According to r2SCAN molecular dynamics, the recoil ejection of SiH from the surface of (100) face of Si0.5Ge0.5 with a dimer reconstruction of 2×1 periodicity and one chemisorbed hydrogen per dimer atom (kick 50° from the outward normal at a random open azimuth to the group SiH as a whole, which has 3 Si-Ge bonds to the surface and whose Si lies 1.47 Å below the highest atom, 1.22 nm² cell at 0 K, one trajectory after a recoil of 8.626 eV, the departing fragment being the kicked atoms with any ligands that hung on them, less any that have broken away) has a greatest force pulling the departing fragment back of 2.58 eV/Å and a rise of the departing fragment at the greatest force of 0.92 Å.